{"compound": "Pt2Ni5", "space_group": "R-3m", "system": "↑↓↑↓ spin stacking of (11-20) planes", "method": "PBEsol", "max. atomic spin moment ms [μB]": 0.005, "E − E(FM start) [meV per Ni atom]": 52.33}
{"compound": "AlGaN2", "space_group": "P4/mmm", "system": "uniaxial strain ∥ [110]: +0.5%", "method": "PET-OMat-S+D3(BJ) (machine-learned potential)", "elastic strain energy [meV atom⁻¹]": 0.200, "uniaxial stress σ (positive in tension) [GPa]": 1.419}